Computed values

CCSD(T)//ωB97X-D3(BJ) run on AlCl2⁻ formation by electron attachment to gas-phase AlCl3 with loss of a neutral chlorine atom (remark: not checked against measurements) finished: 0 K thermochemical limit for the reaction = 2.62 eV
r2SCAN+rVV10 run on short-circuited Ru(0001)/Hf0.5Zr0.5O2(111)/Ru(0001) capacitor with a polar Pca2_1 film, 6 cation planes thick, ordered alloy, hcp Ru strained to fit the film, abrupt single-domain model, polarization counted from cubic fluorite, polarized from bottom to top, with one O vacancy just under cation plane 3 from the bottom (by its place in the cubic fluorite), on a site that is fourfold in the bulk, one per 45 Å², neutral cell, planes counted from the interface that the polarization points away from (remark: not checked against measurements) finished: mean Bader charge per cation in cation plane 1 = 2.57 e, mean Bader charge per cation in cation plane 2 = 2.54 e, mean Bader charge per cation in cation plane 3 = 2.51 e, mean Bader charge per cation in cation plane 4 = 2.67 e, mean Bader charge per cation in cation plane 5 = 2.67 e, mean Bader charge per cation in cation plane 6 = 2.51 e
r2SCAN+rVV10 run on coherently strained Zn on Au(111), coverage of 1 monolayer finished: work function = 4.71 eV, minimum first-layer–substrate Au distance = 2.76 Å, net atomic charge from Bader analysis, per first-layer atom = 0.21 e, absolute Hirshfeld spin moment per atom of the top layer = 0.00 μ_B
HISS + transition-state theory with r2SCAN prefactors run on oxygen vacancy (V_O) in amorphous indium gallium zinc oxide with In:Ga:Zn = 4:2:3, sample-averaged (remark: a learned potential made the glass; not checked against measurements) finished: log10 D_eff [cm²/s] (T = 100 °C, E_F = CBM, trapping at q = 0) = -23.2, log10 D_eff [cm²/s] (T = 200 °C, E_F = CBM, trapping at q = 0) = -18.4, log10 D_eff [cm²/s] (T = 300 °C, E_F = CBM, trapping at q = 0) = -15.3, log10 D_eff [cm²/s] (T = 400 °C, E_F = CBM, trapping at q = 0) = -13.2
DFT (r2SCAN) run on MgO [Fm-3m], cleavage on the (311) plane, cut between atomic planes 0.63 Å apart, with O outermost on one side and Mg on the other finished: normal traction T_n at rigid opening δ = 1.4 Å = 35.6 GPa, normal traction T_n at rigid opening δ = 1.9 Å = 22.5 GPa, normal traction T_n at rigid opening δ = 2.6 Å = 7.39 GPa, normal traction T_n at rigid opening δ = 3.6 Å = 2.38 GPa
scalar-relativistic MP2 run on two-atom system of uncharged Ar and Co in free space, lowest-energy state found, classical scattering from the repulsive branch, as a function of c.m. collision energy (remark: not checked against measurements; less sure, as one determinant describes the pair poorly; far from CCSD(T), as second order isn't enough) finished: momentum transfer cross-section σ_mt at a collision energy of 100 eV = 2.99 Å², momentum transfer cross-section σ_mt at a collision energy of 300 eV = 1.79 Å², momentum transfer cross-section σ_mt at a collision energy of 1000 eV = 0.958 Å², momentum transfer cross-section σ_mt at a collision energy of 3000 eV = 0.456 Å²
rev-vdW-DF2 run on Si(CH3)3(OH) adsorbed on Ru(0001) finished: adsorption-induced change in zero-point energy = 0 eV, Bader charge on the adsorbate (net) = 0.01 e, work function change upon adsorption at one adsorbate per 1.02 nm² = -1.10 eV, wavenumber of the stiffest harmonic adsorbate mode = 3559 cm^-1
HSE06 on r2SCAN geometries run on amorphous In-Ga-Zn oxide (In:Ga:Zn = 3:2:1), Ga atom (bonded to 5 O; 2.93 Å from the defect) at interstitial H (charge -1; as a hydroxyl; nearest metals Zn at 2.6 Å, Ga at 2.6 Å, In at 2.8 Å, Ga at 2.9 Å and Zn at 3.3 Å) (remark: such values missed their lab check; a learned potential made the glass; metals trap two of the electrons, and in HSE06 such forms are almost never as stable as charge +1; includes a lasting rearrangement of the glass) finished: ⁷¹Ga QCC (C_Q) = 25.1 MHz
transition-state theory on ωB97M-V//r2SCAN+rVV10 run on amorphous Al2O3 with 7.2 OH per 100 Å² of surface, reaction OctSH → C8H17S* + H* (by S-H scission; OctSH = 1-octanethiol), 2.22 nm² surface unit cell, gas-phase pressure of 10 Pa (remark: r2SCAN+rVV10 missed its lab check on sticking probabilities; one patch of a glass that a learned potential made; the product can fall back, so it assumes a further step that takes 1 s; the slab has a lower form; with estimated vibrations) finished: log10 of the net rate per site in s⁻¹ at 150 °C, ignoring competing reactions = -8.3, log10 of the net rate per site in s⁻¹ at 250 °C, ignoring competing reactions = -9.6, log10 of the net rate per site in s⁻¹ at 350 °C, ignoring competing reactions = -10.7, log10 of the net rate per site in s⁻¹ at 450 °C, ignoring competing reactions = -11.5
HSE06-D3//r2SCAN+rVV10 run on SiMe3(NMe2) adsorbed on Si(111), with one Cl on each top Si atom, molecular adsorption, coverage 0.87 nm⁻² (remark: not checked against measurements) finished: adsorption energy, defined as E(adsorbate/surface) − E(surface) − E(free adsorbate) = -0.49 eV
PBEsol ΔSCF on r2SCAN geometries run on α-quartz silica, F–N defect pair (F_i–N_O), charge 0, atom: N with 1 F at 1.45 Å and 2 Si at 1.71 Å, part of the defect (remark: such values missed their lab check) finished: N 1s core-level binding energy shift relative to substitutional N on the O site in charge state -1 = 5.39 eV
HSE06 on r2SCAN geometries run on TaC [Fm-3m], Co migration by the vacancy mechanism, on C's site, paired with a vacancy of C (remark: not checked against measurements; a hybrid on so coarse a k-mesh is unreliable in a metal; activation energies built on it missed their lab check) finished: activation energy for migration in three dimensions = 2.70 eV
r2SCAN+rVV10 run on amorphous Si44O66 cell representing SiOₓ at x = 1.5, reaction Si-Si + H2O → Si-OH + H-Si of one molecule with one Si-Si bond, at one 2.42 Å bond picked for a low transition state and for a low product, with the attacked Si bonded to 2 O and 2 Si, and the leaving Si to 2 O and 2 Si at angles of 102°, 111° and 117° to the bond (remark: this method missed its lab check on reaction energies; the glass is a bond-switching model) finished: ΔE_rxn (vs. free molecule + empty glass, negative = favourable) = -1.50 eV
DFT (r2SCAN) run on ferroelectric orthorhombic hafnium oxide, H–F defect pair (H_i–F_O), charge 0, at a 3-fold site of O, C1 symmetry, atom: the defect's H, with 2 Hf, 1 F and 4 O as neighbours finished: largest principal self-force constant with all other atoms frozen = 9.26 eV/Å², intermediate principal value of the onsite force-constant tensor Φ_ii (all other atoms clamped) = 5.56 eV/Å², on-site force constant along the softest direction (all other atoms fixed) = 4.00 eV/Å², harmonic ZPE(H) − ZPE(D) = 69 meV
DFT (r2SCAN) run on amorphous InGaZnO4 generated with a cooling rate of 3 K/ps, O atom (bonded to 1 Ga and 2 Zn; 3.94 Å from the defect) at interstitial H (charge -1; as a hydroxyl; nearest metals Zn at 2.5 Å, Ga at 2.7 Å, Ga at 2.8 Å, Zn at 2.8 Å and In at 2.9 Å) (remark: such values missed their lab check; a learned potential made the glass; metals trap two of the electrons, and in HSE06 such forms are almost never as stable as charge +1) finished: ¹⁷O C_Q = 5.14 MHz, η_Q = 0.10
DFT (r2SCAN) run on monoclinic zirconia, Be interstitial (Be_i), minimum-energy geometry along the jump path (remark: not checked against measurements) finished: lowest eigenvalue of the elastic dipole tensor in charge state +2, with the Fermi level at the VBM (positive for lattice expansion) = -4.6 eV, intermediate principal value of the elastic dipole tensor (positive = expansive) for charge state +2, Fermi level at the VBM = 2.0 eV, most positive principal value of the elastic dipole tensor for charge state +2, Fermi level pinned at the VBM (positive for an expansive defect) = 13.1 eV